DFT results

| formula | symmetry | system | method | remark | result |
|---|---|---|---|---|---|
| H at an interstitial site in amorphous In-Ga-Zn oxide (In:Ga:Zn = 5:1:6 at. ratio) | - | q = +1, O–H group with O–Zn = 1.94, 2.22 Å, O–In = 2.26 Å, H···O = 1.71 Å to the next O | DFT-r2SCAN | a learned potential made the glass; this method's wavenumbers just missed their lab check | harmonic O–H stretch wavenumber 3176 cm-1; O–H distance 0.991 Å; Bader atomic charge of H 0.60 e |
| second transition state in the aqueous cleavage of the Ge-Ge bond of Ge(SiH3)2(OH)-GeH3 (a cluster model of SiGe) by HF2⁻ | - | 3 further explicit waters, etchant at 1 mol/L, direct path with no adduct; at this point: Ge-F forms and 2 H transfers | B3LYP-D4/C-PCM | - | Ge-Ge bond distance (bond to the leaving group) 5.457 Å; magnitude of the unstable-mode frequency 624 cm-1; internuclear distance of the nascent Ge–F bond 2.388 Å; angle θ between the incipient bond and the bond to the leaving group (LG) 83 ° |
| 3C-SiC (F-43m) with Te on 3.7% of the Si sites (1.8×10²¹ cm⁻³) | - | periodic array of neutral dopants, at the undoped r2SCAN lattice, a competing form, site symmetry 3m | DFT-r2SCAN | not checked against measurements | energy referenced to the most stable defect geometry with local symmetry -43m 0.000 eV; mean NN distance dNN of Te 2.067 Å; distance from Te to its closest neighboring atom 2.048 Å; longest bond distance from Te to its first coordination shell 2.124 Å; off-centre displacement of tellurium 0.17 Å |
| all-amorphous Al2O3-on-SiO2 stack | - | O atom (bonded to 3 Al at 1.72 to 1.83 Å; 4.7 Å into the amorphous Al2O3 from the interface) in a stack | DFT-HSE06 | one small model of the interface | ground-state O partial charge from intrinsic atomic orbitals -0.91 e |
| A15 Nb3Ga | Pm-3n | r2SCAN structure | DFT-HSE06 | the lattice has imaginary phonons at 295 K in one or more functionals | G/A (ballistic) across (001) 0.908 ×10¹⁵ S/m²; G/A (ballistic) across (110) 0.971 ×10¹⁵ S/m²; G/A (ballistic) across (111) 0.996 ×10¹⁵ S/m² |
| gas-phase reaction Si(SiCl3)(OMe)3 → Si(OMe)3 + SiCl3 | - | - | ωB97M(2)//PBE0-D3(BJ) | - | bond-breaking enthalpy at 298 K 348.0 kJ/mol |
| zinc-blende silicon carbide | - | chlorine substituting for carbon (Cl_C), ground-state configuration in each charge state | DFT-HSE06 | not checked against measurements | ΔEf (q = +3, EF = E_VBM) at a hydrostatic volume change ΔV/V0 = -1.5% 229 meV; ΔEf (q = +3, EF = E_VBM) at a hydrostatic volume change ΔV/V0 = +1.5% -226 meV; formation energy at -2% (001) biaxial strain relative to the unstrained crystal, charge state +3, Fermi level at the valence band maximum 648 meV; formation energy at +2% (001) biaxial strain relative to the unstrained crystal, charge state +3, Fermi level at the valence band maximum 36 meV; strain-induced shift in formation energy for charge state q = +3 with EF at the valence band maximum, uniaxial stress along [110], ε = -1% 312 meV; strain-induced shift in formation energy for charge state q = +3 with EF at the valence band maximum, uniaxial stress along [110], ε = +1% 12 meV |
| cubic diamond (carbon) | - | substitutional antimony (Sb_C), q = +1, defect density 1×10²⁰ cm⁻³, RTA at 300 K, without phonon-carrier scattering | HSE06 (partly with r2SCAN force constants) + T-matrix and Boltzmann transport | the same calculation in r2SCAN missed its lab check on dopants that give free carriers; from a small supercell, whose images affect the defect strongly | upper cutoff frequency for 50% of the cumulative phonon thermal conductivity 12 THz; MFP below which phonons contribute 50% of the lattice thermal conductivity 120 nm |